First-principles data

When half-Heusler LuPdBi is calculated with r2SCAN, the ΔE for Lu(s) release is 2.28 eV/atom.